{"formula": "Zr3Al", "sg": "Pm-3m", "case": "0.2 at.% excess Zr", "xc": "RPBE + transition-state theory with r²SCAN vibrations", "remark": "the same calculation in r2SCAN missed its lab check on diffusion in compounds; leaves out a mechanism that could be faster; a lower path may exist", "Ea(Df.u., 300 °C) for net transport of whole formula units, non-tracer [eV]": 3.66, "log10 of the mass-transport (not tracer) diffusion coefficient of whole formula units in cm²/s at 100 °C": -49.8, "log10 of the mass-transport (not tracer) diffusion coefficient of whole formula units in cm²/s at 300 °C": -32.9, "log10 of the mass-transport (not tracer) diffusion coefficient of whole formula units in cm²/s at 400 °C": -27.9}